Simulation summary

According to transition-state theory on HSE06-D3(BJ)//r2SCAN+rVV10, the reaction MoCl5 → MoCl4* + Cl* at a full inhibitor layer of trimethoxy(propyl)silane (bound by Si(nPr)(OMe)3 + H* → SiC5H13O2* + CH4O; 2.3 per nm²) on hydroxylated monoclinic ZrO2(-111), with 4.5 bridging OH per nm² (1.33 nm² cell, gas at 10 Pa) (remark: not checked against measurements; a higher saddle may lie on the way; from a constrained structure, not a true saddle; with estimated vibrations) has an Arrhenius activation energy referenced to the adsorbed state at 400 °C of 2.77 eV, a log k (base 10, k in s⁻¹) for the surface reaction from the adsorbed state at 400 °C of -8.4 and a log10 of the reaction probability per surface collision at 400 °C of -21.1.
At the r2SCAN on r2SCAN+rVV10 geometries level, Si in place of Zr at the 180° domain wall on (010) in polar orthorhombic (Pca21) ZrO2 (with the tetragonal pattern kept and the polar layers in register, charge 0, defect at (0, 0, 0) of the non-polar parent's cell, one defect per 54 Å² of wall) (remark: not checked against measurements; the defect partly reverses its neighbours) shows an absolute difference in defect energy between the two domains of 0.001 eV.
According to DFT-r2SCAN, the complex formed by a C dopant on a Si site and a Ti dopant on a Si site in β-silicon nitride (q = +1, point group C1) has an average C–N bond length over 3 bonds to the defect C of 1.379 Å and a total magnetic moment (spin contribution) of 1 μ_B.
At the DFT-r2SCAN level, CsCl-type RhAl(110) with a thin melt-quenched Si₃N₄ cap (layer with 49 atoms nm⁻², mean of 2 structures, cell cross-section 100 Å²) (remark: a learned potential made the layer) shows a d(Al–N), mean over bonds between added atoms and substrate of 1.98 Å, a d(Al–Si), mean over bonds between added atoms and substrate of 2.72 Å, a d(Rh–N), mean over bonds between added atoms and substrate of 2.20 Å and a d(Rh–Si), mean over bonds between added atoms and substrate of 2.54 Å.
At the DFT-r2SCAN level, Ba-doped polar orthorhombic ZrO₂ (Pca2₁) with Ba on 3.12% of cation sites and charge-compensating vacancies on 1.56% of O sites ((001) epitaxial film, biaxial strain of +2%, alloy modelled by one Zr₃₁BaO₆₃ SQS, spatially uniform switching where the spacer layers turn polar and the polar layers turn into spacers) (remark: the same calculation in r2SCAN+rVV10 missed its lab check; real films switch at far lower fields) shows an ideal coercive field from the steepest point of the switching energy profile, forward of 16.5 MV/cm and an E_c (intrinsic, max. path slope, backward) of 13.2 MV/cm.
According to r2SCAN on HSE06 geometries, a Sn dopant on a Si site in Si₂N₂O (disilicon dinitride oxide) (space group Cmc2₁) (spin-1/2 center with charge -1 and roughly C1 symmetry) (remark: this charge is never the stable one) has a N↑ − N↓ summed over all N atoms of 0.30 electrons, a N↑ − N↓ summed over all O atoms of 0.23 electrons, a N↑ − N↓ summed over all Si atoms of 0.03 electrons and a N↑ − N↓ summed over all Sn atoms of 0.43 electrons.
At the PBEsol at r2SCAN's lattice level, the B–vacancy pair in Si (silicon) (Cs geometry, charge q = 0) shows a mean bond length d_B–Si from the defect B to its 3 nearest Si atoms (64-atom host supercell, 1×1×1 k-mesh) of 2.028 Å.
At the DFT-r2SCAN level, an In atom (bonded to 5 O; 3.65 Å from the defect) at an O vacancy holding one H (charge +1; as H on metal; the missing O was bonded to 1 In and 2 Ga; nearest metals Ga at 1.8 Å, In at 2.0 Å, Ga at 2.7 Å, Zn at 3.2 Å and In at 3.3 Å) in amorphous indium gallium zinc oxide with an atomic ratio of In:Ga:Zn = 2:1:1 (remark: such values missed their lab check, which had only other elements; a learned potential made the glass) shows a ¹¹⁵In quadrupole coupling C_Q (eQV_zz/h) of 267 MHz and an asymmetry η_Q of the quadrupole coupling tensor of 0.84.
According to DFT-HSE06, an N vacancy near the Si₃N₄/polar-GaN interfaces (5.1 Å into amorphous Si₃N₄ from interface 1 (Ga face, (0001), of GaN), site bonded to 3 Si) (remark: one site in one model; includes a wider rearrangement of the stack; this method missed its lab check) has a disproportionation energy U_eff for 2 D^q → D^(q+1) + D^(q−1), q = 0 of 0.40 eV.
At the HSE06 on r2SCAN geometries level, an O atom (bonded to 1 Ga and 2 Zn; 2.75 Å from the defect) at interstitial H (charge +1; as a hydroxyl; nearest metals Zn at 2.6 Å, Ga at 2.6 Å, Zn at 2.7 Å, In at 2.8 Å and In at 3.2 Å) in amorphous InGaZnO4 (cooled at 3 K/ps) (remark: such values missed their lab check; a learned potential made the glass; includes a lasting rearrangement of the glass) shows a ¹⁷O NMR quadrupolar coupling parameter C_Q of 5.35 MHz.
At the DD-r2SCAN level, interstitial Ir in monoclinic HfO2 (space group P21/c) (net spin 1 μB at charge 0 and 0 μB at charge -1, in a metastable form at charge 0) (remark: one charge is never the lowest (negative U)) shows an acceptor level (0/-1) above E_v of 3.93 eV and an acceptor level (0/-1) below E_c of 2.65 eV.
At the HSE06+rVV10 on r2SCAN+rVV10 geometries level, one Ni atom on free-standing monolayer 1H-MoS2 with one Mo vacancy (remark: not checked against measurements; leaving the opening costs more) shows a through-plane migration barrier across the sheet from the landing site of 0.10 eV.
At the B2GP-PLYP-D3(BJ)//ωB97X-D3(BJ) level, the gas-phase ion-pair process e⁻ + GaCl(OH) → GaCl⁺ + OH⁻ + e⁻ (remark: not checked against measurements) shows a minimum energy thermochemically required for the reaction at 0 K of 10.18 eV.
At the transition-state theory on r2SCAN+rVV10 (no better than guessing on published processes) level, the initial uptake of tricarbonyl(trimethylenemethane)ruthenium after the inhibitor acetic acid (100 Pa; a layer with a one-molecule gap in each cell wherever it stays) on pristine TiN(100) compared to amorphous Si₃N₄ bearing NH₂ (4.3 nm⁻²) and NH (4.3 nm⁻²) (precursor pressure at the surface 10 Pa) (remark: this method missed its lab check on sticking probabilities; first steps on ideal surfaces, not a film's selectivity; one patch of a glass that a learned potential made; the limits are for a further step that takes 1 s or no time; the slab has a lower form; this approach missed its lab check on selectivity; uptake on Si3N4 may be too low; uptake on TiN(100) is rough) shows a lower limit of the base-10 logarithm of the rate of uptake on TiN(100) relative to that on Si₃N₄ at 150 °C of -0.6, a lower limit of the base-10 logarithm of the rate of uptake on TiN(100) relative to that on Si₃N₄ at 250 °C of -0.5, a lower limit of the base-10 logarithm of the rate of uptake on TiN(100) relative to that on Si₃N₄ at 350 °C of -0.4, an upper bound on log10(r_TiN(100)/r_Si₃N₄) at 150 °C of 13.6, an upper bound on log10(r_TiN(100)/r_Si₃N₄) at 250 °C of 11.0 and an upper bound on log10(r_TiN(100)/r_Si₃N₄) at 350 °C of 9.3.
At the rev-vdW-DF2 level, adsorbed CH₃C(O)CHC(CH₂)O on Rh(111) with preadsorbed Si at 15.9 atoms/nm² (slab cell with a surface area of 1.57 nm²) (remark: this method missed its lab check on clean surfaces; the clean surface's cell may differ in width) shows an adsorption energy difference from the bare surface (positive if weaker) of 0.01 eV.
At the transition-state theory on r2SCAN+rVV10 level, the reaction Si-C + HF → Si-F + H-C of one molecule with one Si-C bond in amorphous silicon oxycarbide with 9% C and no H (modelled as Si42C10O64) (at one 1.89 Å bond picked as typical, with the attacked Si bonded to 3 O and 1 C, and the leaving C to 4 Si at angles of 107°, 114° and 117° to the bond) (remark: not checked against measurements; the glass is a bond-switching model; no tunnelling or back reaction) shows a base-10 logarithm of the ZPE-inclusive rate prefactor in s⁻¹ at 25 °C of 14.3, an intrinsic rate constant at 400 °C with the molecule in place at the bond (log10 of the value in s⁻¹) of -4.0, a log10 of the number of reactions per bond per second at 400 °C when equilibrated with the gas at 1 bar of -8.3, a base-10 logarithm of the ZPE-inclusive rate prefactor in s⁻¹ at 400 °C of 13.4, an intrinsic rate constant at 900 °C with the molecule in place at the bond (log10 of the value in s⁻¹) of 3.1 and a log10 of the number of reactions per bond per second at 900 °C when equilibrated with the gas at 1 bar of -2.4.
At the HSE06 on r2SCAN+rVV10 geometries level, Mo-site-doped 2H-MoSe₂ (P63/mmc) with an atomic ratio Nb/(Mo + Nb) of 4.17% (6.7×10²⁰ cm⁻³) (neutral dopants periodically arranged in the layered bulk, cell fixed to the undoped r2SCAN+rVV10 one, spin-orbit interaction omitted) (remark: this method missed its lab check; the sampled k-points may miss some valleys) shows a hole optical mass of 0.922 m_0 and a ħω_p of 1.00 eV.
At the RPBE//r2SCAN+rVV10 level, the etch step (*Si)GeH3 + *Si-H → *Si + *Si + GeH4(g) (GeH4 leaving, with a neighbour's H; once the site has reacted with 2 H2) on Si0.5Ge0.5(100)-(2×1), with one H on each dimer atom (at the Ge that starts bonded to H at 1.53, H at 1.53, H at 1.54 and Si at 2.39 Å, whose 2.39 Å bond breaks, 1.22 nm² cell) (remark: r2SCAN+rVV10 missed its lab check on desorption; may include the relief of strain in an etched pit; one random arrangement of the alloy) shows an energy change on reaction to the separated products of 0.96 eV and an energy required to desorb the volatile reaction product of -0.17 eV.
At the RPBE level, B at the coincidence interface of Mo(110) with Ti-terminated TiN(111) (one solute atom per 0.98 nm², matched at 14:13 surface cells, rotated by 0.8°, TiN strained by 0.2% and -2.7%) (remark: the same calculation in r2SCAN missed its lab check; an idealized interface, with no sites tried inside the TiN) shows a change in ideal work of separation per segregant atom, Rice-Wang thermodynamic model, segregant on the TiN fracture surface (negative if embrittling) of 0.79 eV.
According to r2SCAN+rVV10, the reaction O-H* + MoO2Cl2 → O-MoO2Cl* + HCl at a full inhibitor layer of 1,2,4-triazole (bound by triazole + OH* → C2H2N3* + H2O; 3.4 per nm²) on amorphous SiO₂ with 4.1 OH per 100 Å² of surface (in-plane cell area 1.45 nm²) (remark: one patch of a glass that a learned potential made; the slab has a lower form) has a length of the reacting H–Cl bond in the transition-state structure of 1.42 Å, a length of the reacting Mo–O bond in the transition-state structure of 2.19 Å, a length of the reacting O–H bond in the transition-state structure of 1.44 Å and a length of the reacting Mo–Cl bond in the transition-state structure of 2.67 Å.
At the ωB97M-V//ωB97X-D3(BJ) level, the gas-phase dissociation ZnMe(hmds)⁺ → Zn(hmds)⁺ + CH3 (hmds: bis(trimethylsilyl)amido) (remark: not checked against measurements) shows a dissociation energy at 0 K of 2.68 eV.
According to r2SCAN ΔSCF on r2SCAN+rVV10 geometries, an Al atom (bonded to 3 C, and to 3 Cu of the surface) of intact adsorbed AlEt3 on pristine Cu(111) (at a coverage of 1.14/nm²) (remark: not checked against measurements) has a core-level Al 2p3/2 binding-energy shift (relative to Al bonded to 3 C in gaseous AlEt3, after adding the adsorbate-free surface's work function) of -1.81 eV, an initial-state part of the Al 2p3/2 shift (relative to Al bonded to 3 C in gaseous AlEt3, after adding the adsorbate-free surface's work function) of 0.95 eV and a final-state (screening) part of the Al 2p3/2 shift (relative to Al bonded to 3 C in gaseous AlEt3, after adding the adsorbate-free surface's work function) of -2.76 eV.
According to ωB97X-D3(BJ), gaseous SnCl(NMe2)2 (name: chlorobis(dimethylamido)tin) has a Sn–Cl interatomic distance of 2.363 Å, a smallest tin–nitrogen internuclear separation (central atom to ligand) of 2.043 Å, a maximum centre-to-ligand Sn–N distance of 2.055 Å, a smallest angle between Sn–Cl and Sn–N bonds at the same Sn atom of 100 °, a maximum Cl–Sn–N valence angle of 105 ° and a ∠N–Sn–N of 104 °.
According to RPBE//rev-vdW-DF2, HCO on Ru/Si-terminated RuSi(110) (CsCl prototype) (remark: the same calculation in rev-vdW-DF2 missed its lab check) has a formation energy referenced to gas-phase CH₄, H₂O and H₂ of 2.31 eV.